DFT results

TlYGeS4 (P21/m) by r2SCAN+rVV10 -> cell volume per atom 25 Å³/atom